Calculated properties

With r²SCAN, we obtain for Ca4 Cu1 Rh1 [C2/c] a volume of 28.1 Å³/atom.
Calculations on F6 Os1 Ra1 [R3̄m] with r²SCAN yield a field gradient Vzz (Ra) of 11.0 ×10²¹ V/m², a field gradient's asymmetry (Ra) of 0.00, a field gradient Vzz (F) of 13.4 ×10²¹ V/m² and a field gradient's asymmetry (F) of 0.06.